Calculated properties

MnFe6Co (space group R-3m) by r²SCAN -> resistivity–mean free path product along the worst axis 14.8 ×10⁻¹⁶ Ω m², current spin polarization 80 %
Y8Ge3BiTe4 (space group R-3m) by r²SCAN+rVV10 -> second-order elastic constant C11 123 GPa, second-order elastic constant C12 33.1 GPa, second-order elastic constant C13 43.3 GPa, second-order elastic constant C33 107 GPa, second-order elastic constant C44 53.8 GPa, second-order elastic constant C14 -16.7 GPa
orthorhombic Li2CdCl4 (space group Imma, #74) by HSE06 -> calculated direct band gap 5.14 eV, calculated band gap in the presence of spin-orbit coupling 5.14 eV
orthorhombic Zr3BiN (space group Cmcm, #63) by r²SCAN -> heat of formation -1.01 eV atom⁻¹